Calculated properties

Formula, Symmetry, Method, ρλ figure of merit along the worst transport axis [×10⁻¹⁶ Ω m²]
Sc3CoGa3Si2, P-62m, DFT (r2SCAN), 30.8